Computed values

We ran RPBE on the (0001) face of lanthanum nickel germanide La2Ni3Ge in R-3m, #166 (slab: large) and found that its ΔE_S (RPBE) is -2.42 eV.